Calculated properties

solid Al2(C4H10NO)2(Me)4 (C4H10NO has SMILES CNCCC[O-]), molecular crystal, space group P21/c, 2 formula units per primitive cell by rev-vdW-DF2 -> average aluminum–oxygen bond length 1.917 Å, average aluminum–carbon bond length 2.009 Å, average aluminum–nitrogen bond length 2.201 Å, shortest intermolecular d(H···H) 1.95 Å, closest intermolecular C···H contact 2.63 Å, closest intermolecular N···H contact 2.97 Å